## Cs₃RbSc₂Br₉ (P-3m1)
r2SCAN+rVV10 results
formation energy: -2.0 eV atom⁻¹

## La₂ZnIn₃ (Pmm2)
r2SCAN meta-GGA results
formation energy: -0.6 eV atom⁻¹

## La6SnBi2Te3 (C2/m)
r2SCAN+rVV10 results
formation energy: -1.5 eV atom⁻¹

## BaAu₄Bi₂ (I4/mmm)
r2SCAN+rVV10 results
formation energy: -0.3 eV atom⁻¹

## HfV₂Fe₉ (R-3m)
r2SCAN meta-GGA results
formation energy: 0.0 eV atom⁻¹

## Eu₂Mo₄O₁₅ (P-1)
r2SCAN meta-GGA results
formation energy: -2.4 eV atom⁻¹

## Y₂Ag₃BiS₆ (C2/m)
r2SCAN meta-GGA results
formation energy: -1.1 eV atom⁻¹

## Zr3SnO (Cmcm)
r2SCAN meta-GGA results
formation energy: -1.4 eV atom⁻¹

## KPbNpCl₆ (P-31c)
r2SCAN+U results
formation energy: -2.0 eV atom⁻¹

## Rb₂HfH₆ (Ama2)
r2SCAN meta-GGA results
formation energy: -0.4 eV atom⁻¹

## Ti₂CoPt₉ (P4/mmm)
r2SCAN meta-GGA results
formation energy: -0.7 eV atom⁻¹

## C16H20BrN (P21)
r2SCAN+rVV10 results
formation energy: -0.1 eV atom⁻¹

## Fe₈Ni (I4/mmm)
r2SCAN meta-GGA results
formation energy: 0.0 eV atom⁻¹

## Cd₂(BO₃)(OH)·H₂O (P1)
r2SCAN meta-GGA results
formation energy: -1.5 eV atom⁻¹

## TiVMn₂ (P4/mmm)
r2SCAN meta-GGA results
formation energy: -0.2 eV atom⁻¹

## CsNaSiF6 (P312)
r2SCAN meta-GGA results
formation energy: -3.4 eV atom⁻¹

## Tl₄Y₃InS₈ (R-3m)
r2SCAN+rVV10 results
formation energy: -1.5 eV atom⁻¹

## Ni₅Ru (Cmmm)
r2SCAN meta-GGA results
formation energy: 0.1 eV atom⁻¹

## Y₃RuAl₃Sn₂ (P-62m)
r2SCAN meta-GGA results
formation energy: -0.7 eV atom⁻¹

## NaSrZn₂F₈ (I-4)
r2SCAN meta-GGA results
formation energy: -2.8 eV atom⁻¹

## Mg3TiPt12 (P4/mmm)
r2SCAN meta-GGA results
formation energy: -0.7 eV atom⁻¹

## BaCa₂Ga₄ (Immm)
r2SCAN meta-GGA results
formation energy: -0.5 eV atom⁻¹

## TbCo₂Ge₂ (I4/mmm)
r2SCAN meta-GGA results
formation energy: -0.6 eV atom⁻¹

## Ca₆AgIn₃ (P2₁/m)
r2SCAN meta-GGA results
formation energy: -0.4 eV atom⁻¹

## Sc₂Rh₅CuB₂ (P4/mbm)
r2SCAN meta-GGA results
formation energy: -0.8 eV atom⁻¹

## LaNbSi₃ (P6₃/mmc)
r2SCAN meta-GGA results
formation energy: -0.7 eV atom⁻¹

## C₁₄H₁₅NO₅ (P-1)
r2SCAN+rVV10 results
formation energy: -0.3 eV atom⁻¹

## Au₇As (Fm-3m)
r2SCAN meta-GGA results
formation energy: 0.1 eV atom⁻¹

## ScRhPo (F-43m)
r2SCAN meta-GGA results
formation energy: -0.9 eV atom⁻¹

## Li₂UTi₂Se₆ (C2/m)
r2SCAN meta-GGA results
formation energy: -1.4 eV atom⁻¹

## Ra₂Mn₂OSe₂F₂ (I4/mmm)
r2SCAN meta-GGA results
formation energy: -2.5 eV atom⁻¹

## La₅Sb₂As₂ (Cmce)
r2SCAN+rVV10 results
formation energy: -1.4 eV atom⁻¹